First-principles data

In-site-doped In2O3 (Ia-3) with [Re]/([Re] + [In]) = 3.12% (9.5×10²⁰ cm⁻³), periodic array of neutral dopants, site beside 6 O, at the undoped r2SCAN lattice, site symmetry -3, no spin-orbit coupling / LAK on r2SCAN geometries (remark: not checked against measurements) / computed mean energy of the majority-spin Re d level in the gap relative to the VBM: 1.28 eV / computed bottom edge of the Re d level (majority spin) in the gap relative to the VBM: 1.13 eV / computed majority-spin Re d gap-level top, E − E_VBM: 1.35 eV / filling of the majority-spin rhenium d level in the gap: 100 % / Re weight of the majority-spin Re d level in the band gap: 64 %